Simulation summary

Task: estimate the B3LYP result for Ag4SiGeS2Te4 [Cm] (1/1 superlattice).
Answer: calculated band gap 1.2 eV

Task: estimate the PBEsol+SOC result for ordered Mo1.5W1.5Si [R32] (1/1 superlattice).
Answer: calculated band gap 0.0 eV

Q: What does optB86b-vdW give for Sr3Ca3Sn2O [P3m1] (1/1 superlattice)?
A: The calculated band gap is 0.0 eV.

Q: What does r²SCAN give for Ti3Mn3O [P-31m] (2/2 superlattice)?
A: The calculated band gap is 0.0 eV.

Q: What does GGA-PBEsol give for La2Y2GePTe2 [Cmm2] (2/2 superlattice)?
A: The calculated band gap is 0.0 eV.

Task: estimate the HSEsol result for a sheet of ZrSeHI (two layers, parallel, Se over H).
Answer: calculated band gap 0.9 eV

Task: estimate the r²SCAN result for CaNiSnGe2 [I4mm].
Answer: calculated band gap 0.0 eV

Q: What does HSE give for Hf3Zr3Pt4Ni2 [P-1] (2/2 superlattice)?
A: The calculated band gap is 0.0 eV.